α-cristobalite SiO2(101) surface with 4.9 single silanol groups per nm², band of the torsion of OH bonded to Si (mixed with the bend of OH bonded to two Hf; one mode per cell) at the reacting site after the step Hf-O-H* + HfCl4 → Hf-O-HfCl3* + HCl (earlier: HfCl4 binds at O-H and loses Cl as HCl, then H2O replaces the grafted group's Cl with OH, releasing HCl (three times)), computational cell 1.6 nm² in area; rev-vdW-DF2 (remark: not checked against measurements; the product may have lower forms; less sure, as it couples to atoms that were held); IR intensity per cell from the dynamic dipole normal to the surface 0.2 km/mol
bare Si(001) slab with the (2×1) reconstruction, band of the scissor of SiH2 bonded to Ge and Si (mixed with the scissor of SiH2 bonded to Si; one mode per cell) at the reacting site after the step Si2H6(g) → Si2H5* + H* (at the two atoms of one dimer (bare Si and bare Ge)), computational cell 2.4 nm² in area; rev-vdW-DF2 (remark: not checked against measurements; the product may have lower forms); IR intensity per cell from the dynamic dipole normal to the surface 45 km/mol
β-Si3N4(0001) with 6.0 NH2/nm² and 6.0 NH/nm², band of the wag of NH2 bonded to two Si (one mode per cell) at the reacting site after the step N-MoF5* + NH3 → N-MoF4(NH2)* + HF (earlier: MoF6 binds at N-H and loses F as HF; one surface proton had also moved), computational cell 1.5 nm² in area; r2SCAN+rVV10 (remark: not checked against measurements; the product may have lower forms); IR intensity per cell from the dynamic dipole normal to the surface 11 km/mol
H-covered Ge(001)-2×1, with its top layer of Si, band of the bend of H bonded to two Si (mixed with the bend of SiH bonded to two Ge; the higher in wavenumber of 2 such; one mode per cell) at the reacting site after the step H* + H* → H2(g) (with both atoms from the first of two neighbouring top atoms that aren't dimerised (SiH-H and SiH-H); each site atom also has an outer H), 2.6 nm² cell; GGA-PBEsol (remark: not checked against measurements; the product may have lower forms); IR intensity per cell from the dynamic dipole normal to the surface 1.3 km/mol